Simulation summary

formula & space group & system & method & electronic density of states near the Fermi level (within about 0.4 eV) [states/eV per atom] \\
\hline
YRhP & I4$_1$md & - & DFT-PBEsol & 0.530 \\
Ti5VC3 & Cmmm & neutral Ti vacancy (site 3 of 4), 36-atom cell & DFT-HSE06 & 0.471 \\
WRuB$_4$ & P$\bar{6}$m2 & substitutional Mo on the W site, 1 in every 4 substituted & DFT-r2SCAN & 0.296 \\
Ga$_4$AsBi$_3$ & P$\bar{4}$3m & - & DFT-HSE06 & 0.037 \\